Calculated properties

Ho3ScS6 [R3] was studied in r2SCAN+rVV10, where its E<sub>form</sub> equals -2.3 eV/atom. Cu<sub>7</sub>K<sub>3</sub>Rb<sub>2</sub>P<sub>4</sub> [P-3m1] was studied in r²SCAN, where its E<sub>form</sub> equals -0.3 eV/atom.